First-principles data

compound & symmetry & system & method & remark & average in-plane normal stress (+ tensile, − compressive) [GPa] \\
\hline
NbWS3Se & C2/m, monoclinic & -1.5% biaxial strain in the (100) plane & GFN1-xTB (tight binding) & - & -2.652 \\
Sn2Ge2SeSTe2 & Pm, monoclinic & +3% biaxial strain in the (001) plane & rev-vdW-DF2 & - & 1.419 \\
KCuNbN2 & P-4m2, tetragonal & +1.6% biaxial strain in the (100) plane & LDA & doubtful & 1.752 \\
corundum-type indium(III) oxide & - & +2% biaxial strain in the (0001) plane, other dimensions held & PBEsol & - & 7.921 \\
K2NaCl3 & P-3m1, trigonal & -1.2% biaxial strain in the (0001) plane & PBE & - & -0.366 \\
Ba2TiSnO6 & P4mm & +2% biaxial strain in the (001) plane, other dimensions held & PBE & - & 6.094 \\
PbSnS3 & R3m, rhombohedral & +2.4% biaxial strain in the (0001) plane & rev-vdW-DF2 & - & 1.417 \\
Cd2Sn4S3Se3 & P2/m & +3% biaxial strain in the (100) plane, other dimensions held & PBEsol & - & 3.553 \\
PtPd2Cd & C2/m, monoclinic & +0.75% biaxial strain in the (100) plane & PET-MAD-S 1.6 (machine-learned potential) & - & 1.554 \\
Ba3HfTi2O9 & P4mm, tetragonal & -2.4% biaxial strain in the (001) plane & PBE & - & -5.066 \\
ScGaO3 & R3c & +2% biaxial strain in the (0001) plane & PBE & - & 7.066 \\
CdZn4O5 & Cm, monoclinic & +1.6% biaxial strain in the (001) plane, other dimensions held & PBEsol & - & 4.364 \\